Calculations on BiAs3S6 (P21/m) with rVV10 yield a ΔEf of -0.3 eV/atom. With HSE06+BSE, we obtain for GaAlBaB2O7 (#146) (uniaxially strained by +2.4% along [11-20], zero transverse strain) an electron–hole binding energy of the lowest direct excitonic state of 1.348 eV, a photon energy of the first optically allowed exciton resonance of 4.680 eV and a real part of the complex refractive index at 589 nm with excitonic effects of 1.668. Calculations on Al4PtRu3 (#47) with OFR2 yield a D(E) averaged from about 0.2 eV below to about 0.2 eV above EF of 0.532 states/eV per atom. Calculations on ScSnIO6 (P312) with MACE-MPA-0 (machine-learned potential) (remark: without LO-TO splitting) yield a highest Γ-point phonon frequency of 613 cm^-1. Calculations on MoGeSi (#107) with MACE-MPA-0 (machine-learned potential) yield an incompressibility of 189 GPa. Calculations on AlZnMg4 (#97) with r²SCAN yield a ρab (phonon-limited, 300 K) of 8.638 μΩ·cm, a 300 K lattice-scattering resistivity along c of 7.355 μΩ·cm, an electron-phonon interaction constant lambda of 0.346 and a conduction-electron mean free path at 300 K of 14.96 nm. With HSE06, we obtain for ordered Mo0.25W0.75O3 (#1) (remark: doubtful) a CBM effective mass of 0.62 m₀. Calculations on ordered Hf0.25Zr0.75I2 (#160) with r2SCAN+D3(BJ) (remark: without LO-TO splitting) yield a highest Γ-point phonon frequency of 227 cm^-1.